DFT results

crystal	space group	functional	density of states within about 0.2 eV of the Fermi level [states/eV per atom]
tetragonal RuCuAl$_{4}$ intermetallic	No. 123	SCAN	0.326